BaGeTeO6 (No. 149) / G0W0@r2SCAN (with r2SCAN's spin-orbit coupling added) / theoretical difference between the direct and fundamental band gaps (G0W0+SOC) 0.17 eV
ordered Mg0.5Zn0.5O (No. 156) / G0W0@r2SCAN (with r2SCAN's spin-orbit coupling added) / theoretical difference between the direct and fundamental band gaps (G0W0+SOC) 0.00 eV